Task: estimate the SG4 result for a neutral Al-on-Ta antisite in TaAl7 (space group Fm-3m) (64-atom cell).
Answer: density of electronic states g(E) within roughly 0.4 eV on either side of the Fermi level 0.556 states/eV per atom

Task: estimate the r²SCAN+SOC result for Sb on the Sn site (next to 12 Nb) in Ta2Nb10Sn3As (space group Pmmm, no. 47) (1/6 substitution).
Answer: density of electronic states g(E) within roughly 0.4 eV on either side of the Fermi level 0.890 states/eV per atom

Q: What does r²SCAN+D3(BJ)-ATM give for Y5Zr3N8 (space group R-3m, no. 166)?
A: The density of electronic states g(E) within roughly 0.4 eV on either side of the Fermi level is 0.205 states/eV per atom.

Task: estimate the HSE06 hybrid DFT result for Ni substituting for Cu in Hf2CuAs4 (space group P-4m2) (1 in 4).
Answer: density of electronic states g(E) within roughly 0.4 eV on either side of the Fermi level 0.192 states/eV per atom

Q: What does r²SCAN+SOC give for BaAg4As2 (space group P4_2/mnm, no. 136)?
A: The density of electronic states g(E) within roughly 0.4 eV on either side of the Fermi level is 0.194 states/eV per atom.

Task: estimate the optB88-vdW result for Nb12Pd3In (space group Pmmm, no. 47).
Answer: density of electronic states g(E) within roughly 0.4 eV on either side of the Fermi level 1.100 states/eV per atom

Task: estimate the r2SCAN meta-GGA result for a neutral As interstitial in InGa3N2As2 (space group Pm, no. 6) (32-atom host supercell).
Answer: density of electronic states g(E) within roughly 0.4 eV on either side of the Fermi level 0.145 states/eV per atom

Task: estimate the GGA-PBEsol result for a neutral N vacancy (site 3 of 3) in Sc6N5 (space group C2/m, no. 12) (33-atom host supercell).
Answer: density of electronic states g(E) within roughly 0.4 eV on either side of the Fermi level 0.303 states/eV per atom